Crystal	Symmetry	System	Method	Remark	Result
GeSiO4	Cmmm, No. 65	-	r2SCAN	without LO-TO splitting	highest optical phonon frequency at Γ 906 cm⁻¹
Sr2Au2AsPO8	Amm2, No. 38	-	r2SCAN	-	mean atomic volume 14.8 Å³ per atom
Sr2AuO2Br	R-3m	-	TASK	-	calculated energy gap 3.80 eV
PtAu3	C2/m, No. 12	-	LDA	-	density of electronic states g(E) within roughly 0.4 eV on either side of the Fermi level 0.392 states/eV per atom
MgLa2Al	P4/mmm, No. 123	-	HSE06	-	heat of formation -0.31 eV/atom
Mg4SSe2Te	P-4m2, No. 115	-	PET-OMAD-S (machine-learned potential)	-	lowest zone-center optical phonon frequency (negative if imaginary) 45.88 cm⁻¹
TiV2Cr	P4/mmm, No. 123	-	MS0	-	density of electronic states g(E) within roughly 0.2 eV on either side of the Fermi level 1.403 states/eV per atom; mean Fermi speed 2.995 10⁵ m/s
CdZn4STe4	Imm2, No. 44	-	r2SCAN	-	conduction-band effective mass 0.12 m0
Rb4RuO4	C2/m, No. 12	-	PBEsol	without LO-TO splitting	highest optical phonon frequency at Γ 687 cm⁻¹
NiPtBr6	R-3, No. 148	-	PBEsol	not the ground state	magnetization M 0.25 μB/atom
Cu2SnS3	Imm2, No. 44	+2% biaxial strain in the (001) plane	MACE-MPA-0 (machine-learned potential)	-	E(ε) − E(0) 2.976 meV/atom; mean in-plane stress (negative in compression) 1.151 GPa
V2CAsP	P2/m, No. 10	-	r2SCAN+D3(BJ)	-	heat of formation -0.47 eV/atom